DFT results

We ran PBEsol on HSE06 geometries on the Ru_Zn defect in zinc(II) oxide (charge +3, spin 1/2, about Cs symmetry, nucleus: Zn with 4 O at 1.96 to 2.08 Å, 3.42 Å from the atom with the most spin) and found that its ⁶⁷Zn electric quadrupole coupling e²qQ/h is 14.6 MHz and its atomic spin population (Voronoi partitioning) is 0.011 electrons.
When heavily doped Ge (Fd-3m) with Tl substituting for 1.56% of the host atoms (6.8×10²⁰ cm⁻³) (regularly spaced neutral dopants, constrained to the pristine r2SCAN cell, no SO coupling, CBM assigned to the L point) is calculated with HSE06 on r2SCAN geometries (remark: not checked against measurements), the conduction band energy at the Γ point with respect to the CBM in the pristine host is -0.042 eV, the doping-induced change in the conduction valley offset EΓ − Ec is 0.002 eV, the energy above the CBM of the electron valley 0.81 of the way from the zone center to X, without doping is 0.322 eV and the energy shift upon doping of the conduction valley at 0.81 of the Γ–X distance, measured from the band edge is -0.004 eV.
We ran r2SCAN + defect scattering theory on the Te_W defect in wolfram (space group #229) (remark: spin-orbit coupling would change it) and found that its residual resistivity per atomic percent in the dilute limit is 8.87 μΩ cm per at.%.
We ran r2SCAN ΔSCF on r2SCAN+rVV10 geometries on a Si atom (bonded to N and 3 C; one of 2 alike) of intact adsorbed SiMe3(NHSiMe3) on bare Ru(0001) slab (at a coverage of 0.99/nm²) (remark: not checked against measurements; at best metastable, as a reacted form is lower) and found that its core-level Si 2p3/2 binding-energy shift (relative to Si bonded to N and 3 C in gaseous SiMe3(NHSiMe3), after adding the adsorbate-free surface's work function) is -0.29 eV, its initial-state part of the Si 2p3/2 shift (relative to Si bonded to N and 3 C in gaseous SiMe3(NHSiMe3), after adding the adsorbate-free surface's work function) is 1.31 eV and its final-state (screening) part of the Si 2p3/2 shift (relative to Si bonded to N and 3 C in gaseous SiMe3(NHSiMe3), after adding the adsorbate-free surface's work function) is -1.60 eV.
When the (O_N–O_i) defect complex in β-trisilicon tetranitride (charge -1, on the N site with 3 Si at 1.73 Å, atom: Si with 1 O at 1.61 Å and 3 N at 1.73 to 1.75 Å, part of the defect) is calculated with PBEsol ΔSCF on r2SCAN geometries (remark: such values missed their lab check; the frozen core may make Si's shifts 10 to 20% too large), the change in silicon 2p binding energy from its perfect-crystal value is -0.84 eV.
We ran HSE06 on r2SCAN+rVV10 geometries on Y-doped layered hexagonal GaN (33.3% of cation sites, layers held flat) (on a wurtzite-phase (0001) template at -1% epitaxial strain, single quasirandom Ga32Y16N48 supercell) (remark: not checked against measurements) and found that its energy difference from the wurtzite film, E − E_film(wurtzite) is 363.5 meV per formula unit.
When adsorbed CH3O on the (111) surface of nickel (0.85 nm² of surface per periodic cell) is calculated with rev-vdW-DF2 (remark: not checked against measurements), the mean energy of formation per adspecies at a surface density of 9.4 nm⁻², relative to CH4(g), H2O(g) and H2(g) is 1.07 eV and the mean energy of formation per adspecies at a surface density of 10.6 nm⁻², relative to CH4(g), H2O(g) and H2(g) is 1.26 eV.
We ran PBE0-D3(BJ)/SMD//B3LYP-D4 on the aqueous reaction H3PO4 + Si(OH)3(OSiF(OSi(OH)3)2) → SiF(OSi(OH)3)2(OP(O)(OH)2) + Si(OH)4 (1 M undissociated species in pure water, implicit solvent only) (remark: checked against only a few measurements) and found that its Gibbs free energy of reaction at 25 °C is 1.5 kJ/mol.
When the reaction Co(CO)3(NO)(g) + 3 H2O(g) → Co(s) + 3 CO2(g) + 3 H2(g) + NO(g) is calculated with ωB97M(2) with measured sublimation enthalpies (remark: the same calculation in ωB97M-V missed its lab check), the ΔrH(298 K) is 2.94 eV.
We ran DFT (r2SCAN) on an O atom (bonded to 2 In and 1 Ga; 3.68 Å from the defect) at interstitial H (charge -1; as a hydroxyl; nearest metals In at 2.5 Å, In at 2.6 Å, In at 2.7 Å, Zn at 2.8 Å and In at 2.8 Å) in amorphous multicomponent oxide with In, Ga and Zn cations in a mole ratio of 3:1:1 (remark: not checked against measurements; a learned potential made the glass; metals trap two of the electrons, and in HSE06 such forms are almost never as stable as charge +1; includes a lasting rearrangement of the glass; without the cell's charged background, about 0.2 eV higher per unit of positive charge; with the core hole its sign may differ) and found that its initial-state O 1s core-level binding energy shift relative to the O average in the defect-free film is -0.03 eV and its initial-state chemical shift of the O 1s XPS binding energy from the same atom's defect-free value is -0.08 eV.
When polar orthorhombic (Pca21) HfO2 with La on 12.5% of the cation sites and Ta on 12.5% of the cation sites (stress-free, one quasi-random Hf24La4Ta4O64 cell, uniform polarization reversal with oxygen crossing the cation planes, through Pbcm) is calculated with DFT (PBEsol) (remark: not checked against measurements; the polar phase is strongly distorted), the ferroelectric switching barrier is 138.3 meV per formula unit, the energy of the polarization-reversed state with respect to the starting state, for a fixed dopant arrangement is 0.7 meV per formula unit and the spontaneous polarization Ps (half the switched charge along c) is 77.5 μC cm⁻².
When one fluorine atom introduced into the amorphous Ti35Si22N43 structure (in one cell, at the highest saddle of the easiest endless path, with nearby atoms Ti 1.99, Ti 2.00, Si 2.40 Å away) is calculated with DFT (r2SCAN) (remark: a learned potential made the glass), the atoms-in-molecules (AIM) net charge on the F atom is -0.82 e, the approximate partial volume of F is 9.8 Å³ and the largest displacement of any host atom (here Si) is 0.97 Å.
We ran HSE06-D3(BJ)//r2SCAN+rVV10 on the reaction C2H3O2* + H2O → AcOH + OH* at a full inhibitor layer of acetic acid (bound by AcOH + OH* → C2H3O2* + H2O; 5.4 per nm²) on amorphous Al2O3 with 7.2 OH/nm² (cell footprint 1.11 nm²) (remark: r2SCAN+rVV10 missed its lab check on layers' densities and losses; one patch of a glass that a learned potential made; the slab has a lower form) and found that its reaction energy to the adsorbed products, relative to the separated reactants is 0.46 eV, its reaction energy between isolated reactants and isolated products is 1.15 eV and its E_des of the gaseous product is 0.68 eV.
When the gas-phase ion-pair formation e⁻ + Ca(allyl) → Ca⁺ + allyl⁻ + e⁻ is calculated with ωB97M-V//ωB97X-D3(BJ) (remark: not checked against measurements), the 0 K thermochemical limit for the reaction is 7.07 eV.
We ran collision theory for hard spheres 5 Å across on the gas-phase insertion NbI5 + SiF2 → Nb(SiF2I)I4 (remark: not checked against measurements; no saddle was found, and the real rate may be far lower; may be far slower at low pressure) and found that its log10 rate constant (upper bound, cm3 molecule-1 s-1, 100 °C, high-P limit) is -9.5, its log10 rate constant (upper bound, cm3 molecule-1 s-1, 200 °C, high-P limit) is -9.5, its log10 rate constant (upper bound, cm3 molecule-1 s-1, 300 °C, high-P limit) is -9.5 and its log10 rate constant (upper bound, cm3 molecule-1 s-1, 400 °C, high-P limit) is -9.4.
When ZrO2 in the tetragonal P42/nmc structure with Sr replacing 9.38% of the cations, charge-balanced by vacancies on 4.69% of the O sites (relaxed lattice parameters and positions (zero stress), one Zr29Sr3O61 SQS, no configurational averaging) is calculated with DFT (LDA) (remark: not checked against measurements; the tetragonal cell is distorted, and is tetragonal only on average; nearer to cubic than to tetragonal), the shortest cell edge in the pseudocubic setting is 5.087 Å, the intermediate pseudocubic lattice parameter is 5.102 Å and the long-axis lattice parameter of the pseudocubic cell is 5.110 Å.
When the S_Al defect in ruthenium monoaluminide (space group #221) is calculated with PBEsol + defect scattering theory (remark: not checked against measurements), the residual resistivity per atomic percent in the dilute limit is 2.74 μΩ cm per at.%.
When an O atom (bonded to 2 In and 1 Ga; 3.22 Å from the defect) at interstitial H (charge +1; as a hydroxyl; nearest metals Ga at 2.4 Å, Zn at 2.8 Å, In at 2.8 Å, In at 3.4 Å and In at 3.5 Å) in amorphous multicomponent oxide with In, Ga and Zn cations in a mole ratio of 2:3:1 is calculated with LAK on r2SCAN geometries (remark: such values missed their lab check; a learned potential made the glass), the ¹⁷O quadrupolar coupling constant C_Q is 4.71 MHz.
When gaseous SiCl3(OtBu)⁻ (doublet, anion of: (tert-butoxy)trichlorosilane) is calculated with ωB97X-D3(BJ), the zero-point vibrational energy (ZPVE) is 3.563 eV.
We ran DFT (r2SCAN) on orthorhombic antipolar HfO2 (space group No. 61, Pbca) containing germanium on 25% of its cation sites (relaxed lattice parameters and positions (zero stress), one Hf24Ge8O64 SQS, no configurational averaging) (remark: not checked against measurements; the monoclinic phase is strongly distorted) and found that its ΔE relative to the monoclinic phase is 141.8 meV per formula unit.
We ran DFT (r2SCAN) on the (C_N–H_i) defect complex in h-boron nitride (at the measured lattice, charge 0, C3v symmetry, local vibrational mode: the only one, mainly a stretch of C-H) and found that its harmonic wavenumber is 2965 cm-1, its harmonic frequency with the defect's H replaced by D is 2165 cm-1 and its vibrational frequency in the harmonic approximation with the defect's C labelled as ¹³C rather than ¹²C is 2958 cm-1.
When a Zn atom (bonded to 4 O; 2.38 Å from the defect) at interstitial H (charge -1; as a hydroxyl; nearest metals Zn at 2.4 Å, Zn at 2.4 Å, Zn at 2.4 Å, Zn at 2.9 Å and Zn at 3.0 Å) in amorphous-phase InGaZnO4 is calculated with DFT (r2SCAN) (remark: such values missed their lab check; a learned potential made the glass; metals trap two of the electrons, and in HSE06 such forms are almost never as stable as charge +1; includes a lasting rearrangement of the glass), the ⁶⁷Zn NQCC (C_Q) is -25.9 MHz and the quadrupolar asymmetry parameter ηQ is 0.66.
When the gas-phase dissociative electron attachment e⁻ + Mg(NH2)(OiPr) → Mg(NH2)⁻ + OiPr is calculated with PBE0-D3(BJ)//ωB97X-D3(BJ) (remark: not checked against measurements), the 0 K thermochemical limit for the reaction is 2.89 eV.
We ran LDA on r2SCAN+rVV10 geometries on a free-standing (001) film of 6 cation layers cut from polar orthorhombic (Pca21) ZrO2 (polar axis c, with 1 × (O replaced by NH) on each face per 27 Å² cell, faces named by its polarization as cut) (remark: not checked against measurements; the film left that phase as it relaxed, and what it became depends on the search; sensitive to the arrangement of H) and found that its E_vac at the face with positive polarisation charge referenced to E_vac at the face with negative polarisation charge is 0.00 eV.
We ran HSE06 on r2SCAN geometries on an O atom (bonded to 1 Ga and 2 Zn; 3.63 Å from the defect) at interstitial H (charge -1; as a hydroxyl; nearest metals Zn at 2.5 Å, Zn at 2.6 Å, In at 2.7 Å, In at 2.8 Å and Zn at 2.9 Å) in amorphous multicomponent oxide with In, Ga and Zn cations in a mole ratio of 1:1:4 (remark: such values missed their lab check; a learned potential made the glass; it may ionize in a larger cell; metals trap two of the electrons, and in HSE06 such forms are almost never as stable as charge +1) and found that its ¹⁷O quadrupolar coupling constant C_Q is 3.75 MHz.
We ran r2SCAN+rVV10 on the band of the Ge-S stretch of SH bonded to Ge (one mode per cell) at the reacting site after the step H2S(g) → SH* + H* (at two bonded surface atoms (bare Ge and bare Ge)) on otherwise H-covered Ge(110) (1.4 nm² cell) (remark: the product may have lower forms) and found that its mean internuclear distance r of the bonds taking part in the stretch is 2.256 Å and its k∥ (Cartesian, interatomic, along the bond) is 9.7 eV/Å².
We ran scalar-relativistic LDA on a neutral N atom interacting with a neutral Rh atom in vacuum (lowest state found, classical two-body scattering using the repulsive portion of V(R), COM collision energy) (remark: not checked against measurements) and found that its σm at 100 eV is 2.33 Å², its σm at 300 eV is 1.48 Å², its σm at 1000 eV is 0.758 Å² and its σm at 3000 eV is 0.340 Å².
When the reaction MoHCp(CO)3(g) + 1/4 CH3CH(CH3)OH(g) → Mo(s) + 1/4 CH3C(CH3)O(g) + 13/8 CH2CHCCH(g) + 3/2 CO2(g) is calculated with CCSD(T) with measured sublimation enthalpies, the ΔrH(298 K) is 2.43 eV.
We ran hybrid DFT (HSE06) on a Si dangling bond (backed by three Si, a centre of the Pb family) near the interface of N-containing SiO2 on Si(110) (distance from interface 2 into the Si: 1.0 Å) (remark: one site in one model; this method failed its lab check) and found that its E(+1/0) − EV, with EV of Si is 0.08 eV, its depth of the (+1/0) transition level below the Si conduction band edge is 1.05 eV, its (+1/0) charge transition level above the VBM of amorphous SiO2 is 3.72 eV, its conduction band minimum of amorphous SiO2 minus the (+1/0) charge transition level is 3.75 eV, its E(0/-1) − EV, with EV of Si is 0.92 eV and its depth of the (0/-1) transition level below the Si conduction band edge is 0.21 eV.
We ran DFT (PBEsol) on magnesium-doped wurtzite ZnO (33.3% of cation sites) ((0001) thin film under -2% biaxial strain, one quasirandom Zn32Mg16O48 supercell) (remark: not checked against measurements) and found that its static relative permittivity εr normal to c at constant strain is 7.76 and its static k value along c at fixed strain is 8.51.
We ran r2SCAN+rVV10 on CF3COOH/Ir(111), clean surface (adsorbed without dissociation, 0.98/nm²) and found that its adsorbate charge state from Bader charge analysis (net charge, electron gain negative) is -0.64 e and its change in work function on adsorption (ΔΦ) is 0.03 eV.
When wurtzite GaN (space group P63mc) (300 K, relaxation-time approximation) is calculated with r2SCAN + Boltzmann transport (3- and 4-phonon and isotope scattering), the frequency below which phonons carry 10% of the heat is 1.0 THz, the frequency below which phonons carry 50% of the heat is 3.4 THz and the frequency below which phonons carry 90% of the heat is 6.7 THz.